DFT results

transition-state theory on optB88-vdW//r2SCAN+rVV10 (no better than guessing on published processes) predicts that the initial uptake of MoF6 with no inhibitor on Si0.5Ge0.5(100), with OH on each dimer's Si and H on its Ge, on alternate sides of the row versus amorphous Si3N4 with 4.3 NH2 and 4.3 NH per nm² (precursor at 10 Pa) (remark: r2SCAN+rVV10 missed its lab check on sticking probabilities; first steps on ideal surfaces, not a film's selectivity; one patch of a glass that a learned potential made; the slab has a lower form; this approach missed its lab check on selectivity) has a log10(r(hydroxylated SiGe)/r(Si3N4)) at 250 °C of 0.3 and a log10(r(hydroxylated SiGe)/r(Si3N4)) at 400 °C of 0.9.